Simulation summary

According to r2SCAN meta-GGA, Nb₄Ta₂Si₅ (space group Ibam) has an imaginary part of the dielectric constant due to interband transitions at 3 eV of 18 and an imaginary part of the dielectric constant due to interband transitions at 5 eV of 11.
According to r2SCAN meta-GGA, GaRu₄Y₅ (space group P4/mmm) has an imaginary part of the dielectric constant due to interband transitions at 3 eV of 13 and an imaginary part of the dielectric constant due to interband transitions at 5 eV of 8.9.
At the r2SCAN meta-GGA level, Cu2BSe3 (space group Cmc21) shows an imaginary part of the dielectric constant due to interband transitions at 3 eV of 1.7 and an imaginary part of the dielectric constant due to interband transitions at 5 eV of 7.7.
According to r2SCAN meta-GGA, OsMo₂Ta₆ (space group C2/m) has an imaginary part of the dielectric constant due to interband transitions at 3 eV of 24 and an imaginary part of the dielectric constant due to interband transitions at 5 eV of 14.
According to r2SCAN meta-GGA, Cu₃Y₄O₄S₄ (space group I4̄2m) has an imaginary part of the dielectric constant due to interband transitions at 3 eV of 0.24 and an imaginary part of the dielectric constant due to interband transitions at 5 eV of 5.2.
At the r2SCAN meta-GGA level, Pt₃La₂Ge (space group Fmmm) shows an imaginary part of the dielectric constant due to interband transitions at 0.5 eV of 60, an imaginary part of the dielectric constant due to interband transitions at 0.75 eV of 64, an imaginary part of the dielectric constant due to interband transitions at 1 eV of 51, an imaginary part of the dielectric constant due to interband transitions at 1.25 eV of 32, an imaginary part of the dielectric constant due to interband transitions at 1.5 eV of 23 and an imaginary part of the dielectric constant due to interband transitions at 2 eV of 14.
According to r2SCAN meta-GGA, Mg7Al13 (space group P-3m1) has an imaginary part of the dielectric constant due to interband transitions at 0.5 eV of 194, an imaginary part of the dielectric constant due to interband transitions at 0.75 eV of 152, an imaginary part of the dielectric constant due to interband transitions at 1 eV of 101, an imaginary part of the dielectric constant due to interband transitions at 1.25 eV of 69, an imaginary part of the dielectric constant due to interband transitions at 1.5 eV of 48 and an imaginary part of the dielectric constant due to interband transitions at 2 eV of 24.
According to r2SCAN+rVV10, YTe2Se (space group Cmcm) has an imaginary part of the dielectric constant due to interband transitions at 0.5 eV of 13, an imaginary part of the dielectric constant due to interband transitions at 0.75 eV of 16, an imaginary part of the dielectric constant due to interband transitions at 1 eV of 11, an imaginary part of the dielectric constant due to interband transitions at 1.25 eV of 5.0, an imaginary part of the dielectric constant due to interband transitions at 1.5 eV of 3.1 and an imaginary part of the dielectric constant due to interband transitions at 2 eV of 1.8.
At the r2SCAN meta-GGA level, Nb₃CaBa₄O₁₂ (space group Im3̄m) shows an imaginary part of the dielectric constant due to interband transitions at 3 eV of 0.03 and an imaginary part of the dielectric constant due to interband transitions at 5 eV of 4.1.
According to r2SCAN meta-GGA, PdAgZn2 (space group P2/m) has an imaginary part of the dielectric constant due to interband transitions at 0.5 eV of 92, an imaginary part of the dielectric constant due to interband transitions at 0.75 eV of 31, an imaginary part of the dielectric constant due to interband transitions at 1 eV of 17, an imaginary part of the dielectric constant due to interband transitions at 1.25 eV of 8.6, an imaginary part of the dielectric constant due to interband transitions at 1.5 eV of 5.8 and an imaginary part of the dielectric constant due to interband transitions at 2 eV of 3.8.
According to r2SCAN meta-GGA, Zn₄Ca₃Ge₄ (space group Immm) has an imaginary part of the dielectric constant due to interband transitions at 0.5 eV of 13, an imaginary part of the dielectric constant due to interband transitions at 0.75 eV of 13, an imaginary part of the dielectric constant due to interband transitions at 1 eV of 11, an imaginary part of the dielectric constant due to interband transitions at 1.25 eV of 11, an imaginary part of the dielectric constant due to interband transitions at 1.5 eV of 9.9 and an imaginary part of the dielectric constant due to interband transitions at 2 eV of 17.
At the r2SCAN meta-GGA level, RhMg₂Sr (space group Cmcm) shows an imaginary part of the dielectric constant due to interband transitions at 3 eV of 7.2 and an imaginary part of the dielectric constant due to interband transitions at 5 eV of 2.9.